{"compound": "F-43m GaP(110) on Fm-3m K2Se(110)", "method": "r2SCAN+rVV10 with HSE06 band edges", "valence-band offset (film minus the substrate) [eV]": 1.33, "conduction-band offset (film minus the substrate) [eV]": 0.586}
{"compound": "rhombohedral Al2O3(0001) with a SrCl2(111) overlayer", "method": "r2SCAN+rVV10", "separation work [J/m2]": 0.765, "minimum distance across the interface d_min [Å]": 2.33, "interface dipole [eV]": -0.557}
{"compound": "HfTaNb2P3S", "space_group": "P3m1", "method": "r2SCAN", "net magnetic moment μ [μ_B/atom]": 0.00}
{"compound": "Ir3Zr/a-Al2O3", "method": "r2SCAN", "remark": "a learned potential made the glass; this method failed a lab check: effective work function on HfO₂", "EWF [eV]": 4.34}
{"compound": "MgF2(110) on a KCl(100) substrate", "method": "r2SCAN+rVV10 with HSE06 band edges", "valence-band offset (film minus the substrate) [eV]": -3.47, "conduction-band offset (film minus the substrate) [eV]": -0.430}
{"compound": "I4/mcm Nb5Si3(100) on Fm-3m CaO(100)", "method": "r2SCAN+rVV10", "remark": "this method failed a lab check: work of separation", "separation work [J/m2]": 1.32}
{"compound": "ZnSe(110) on a LaTaO4(001) substrate, lattice match 2", "method": "r2SCAN+rVV10 with HSE06 band edges", "valence-band offset (film minus the substrate) [eV]": 2.51, "conduction-band offset (film minus the substrate) [eV]": -0.144}
{"compound": "ZnGa2GeP4", "space_group": "I-4", "method": "r2SCAN", "B0 [GPa]": 86}
{"compound": "LaOBr(001) with a FeAl3Si2(001) overlayer", "method": "r2SCAN+rVV10", "minimum distance across the interface d_min [Å]": 3.01, "interface dipole [eV]": 0.468}
{"compound": "Na2Te(111) with a monoclinic MoO2(100) overlayer", "method": "r2SCAN+rVV10", "remark": "this method failed a lab check: work of separation", "separation work [J/m2]": 0.634}
{"compound": "LiH(100) with a Pt3Te4(0001) overlayer", "method": "r2SCAN+rVV10", "minimum distance across the interface d_min [Å]": 3.02, "interface dipole [eV]": 0.354}
{"compound": "junction between In0.9375Ga0.0625As and In0.25Al0.75As0.75Sb0.25, strained to AlAs0.375Sb0.625 (001)", "method": "HSE06+SOC", "conduction-band offset (second layer minus the first layer) [eV]": 1.03, "valence-band offset (first layer minus the second layer) [eV]": 0.0790, "theoretical bandgap of the first layer [eV]": 0.334, "theoretical bandgap of the second layer [eV]": 1.45}
{"compound": "P-3m1 La2O3(01-11) on I4/mmm Th2N2Te(101)", "method": "r2SCAN+rVV10", "separation work [J/m2]": 1.40, "minimum distance across the interface d_min [Å]": 2.36, "interface dipole [eV]": -0.00718}
{"compound": "CuPN2(101) with a BeO(11-20) overlayer", "method": "r2SCAN+rVV10", "separation work [J/m2]": 0.864, "minimum distance across the interface d_min [Å]": 1.80, "interface dipole [eV]": 0.240}
{"compound": "Nb2O5(100) on a GaPO4(0001) substrate, lattice match 2", "method": "r2SCAN+rVV10 with HSE06 band edges", "valence-band offset (film minus the substrate) [eV]": 0.733, "conduction-band offset (film minus the substrate) [eV]": -1.87}
{"compound": "junction between In0.9375Ga0.0625As and AlSb, strained to In0.875Al0.125As (001)", "method": "HSE06+SOC", "conduction-band offset (second layer minus the first layer) [eV]": 1.29, "valence-band offset (first layer minus the second layer) [eV]": -0.277, "theoretical bandgap of the first layer [eV]": 0.322, "theoretical bandgap of the second layer [eV]": 1.33}
{"compound": "Ag(100) contact to BaWO4(001)", "method": "r2SCAN+rVV10 with HSE06 band edges", "remark": "this method failed a lab check: a barrier's change between two metals on one substrate", "Schottky barrier to the conduction band [eV]": 1.72, "Schottky barrier to the valence band [eV]": 4.50}
{"compound": "BeO(11-20) on a Ge(100) substrate", "method": "r2SCAN+rVV10 with HSE06 band edges", "valence-band offset (film minus the substrate) [eV]": -4.59, "conduction-band offset (film minus the substrate) [eV]": 4.34}
{"compound": "Fm-3m Pt(110) on Pm-3m MgAu(110)", "method": "r2SCAN+rVV10", "separation work [J/m2]": 3.38, "minimum distance across the interface d_min [Å]": 2.52, "ΔΦ (film relative to the substrate) [eV]": 1.25}
{"compound": "Ti2ReCo", "space_group": "Fm-3m", "method": "r2SCAN", "net magnetic moment μ [μ_B/atom]": 0.00}
{"compound": "Fm-3m Ni(111) on P-3m1 MgBr2(0001)", "method": "r2SCAN+rVV10 with HSE06 band edges", "remark": "this method failed a lab check: a barrier's change between two metals on one substrate", "Schottky barrier to the conduction band [eV]": 1.19, "Schottky barrier to the valence band [eV]": 4.27}
{"compound": "junction between Al0.625Ga0.375N and Al0.75Ga0.25N, strained to AlN (0001)", "method": "HSE06+SOC", "conduction-band offset (second layer minus the first layer) [eV]": 0.196, "theoretical bandgap of the first layer [eV]": 4.69, "theoretical bandgap of the second layer [eV]": 5.04}
{"compound": "junction between In0.3125Ga0.6875As0.8125Sb0.1875 and In0.125Al0.5625Ga0.3125As0.375Sb0.625, strained to InP (001)", "method": "HSE06+SOC", "conduction-band offset (second layer minus the first layer) [eV]": 0.927, "valence-band offset (first layer minus the second layer) [eV]": -0.146, "theoretical bandgap of the first layer [eV]": 0.513, "theoretical bandgap of the second layer [eV]": 1.29}
{"compound": "Pnma CaSnO3(100) on F-43m GaP(110)", "method": "r2SCAN+rVV10 with HSE06 band edges", "valence-band offset (film minus the substrate) [eV]": -3.52, "conduction-band offset (film minus the substrate) [eV]": -1.52}
{"compound": "B6P(10-11) with a Mo3B2(201) overlayer", "method": "r2SCAN+rVV10", "remark": "this method failed a lab check: work of separation", "separation work [J/m2]": 3.81}
{"compound": "Li2Se(111) with a ZnTe(111)B overlayer, lattice match 3", "method": "r2SCAN+rVV10", "separation work [J/m2]": 0.677, "minimum distance across the interface d_min [Å]": 2.34, "interface dipole [eV]": 1.48}
{"compound": "P21/c Ag2SiS3(10-1) on P-3m1 La2O3(0001)", "method": "r2SCAN+rVV10 with HSE06 band edges", "valence-band offset (film minus the substrate) [eV]": 0.889, "conduction-band offset (film minus the substrate) [eV]": -1.88}
{"compound": "MgO(100) on a FeGa3(001) substrate", "method": "r2SCAN+rVV10 with HSE06 band edges", "valence-band offset (film minus the substrate) [eV]": -3.29, "conduction-band offset (film minus the substrate) [eV]": 2.48}
{"compound": "Zr2N2S(0001) with a Ti2AlC(0001) overlayer", "method": "r2SCAN+rVV10", "remark": "this method failed a lab check: work of separation", "separation work [J/m2]": 3.64}
{"compound": "TiRu(100) with a Pd(100) overlayer", "method": "r2SCAN+rVV10", "separation work [J/m2]": 5.26, "minimum distance across the interface d_min [Å]": 2.39, "ΔΦ (film relative to the substrate) [eV]": 1.13}
{"compound": "junction between In0.3125Ga0.6875As0.75P0.25 and In0.5Al0.5As0.0625P0.9375, strained to GaAs (001)", "method": "HSE06+SOC", "conduction-band offset (second layer minus the first layer) [eV]": 0.318, "valence-band offset (first layer minus the second layer) [eV]": 0.696, "theoretical bandgap of the first layer [eV]": 1.16, "theoretical bandgap of the second layer [eV]": 2.18}
{"compound": "HfSiO4(101) on a cubic C(100) substrate", "method": "r2SCAN+rVV10 with HSE06 band edges", "valence-band offset (film minus the substrate) [eV]": -2.69}